| crystal | space group | case | theory | calculated bandgap energy [eV] |
|---|---|---|---|---|
| orthorhombic Li2TaNbO6 | Pmm2, no. 25 | shear strain of +3.6% between the [010] and [001] directions | DFT (PBE) | 1.93 |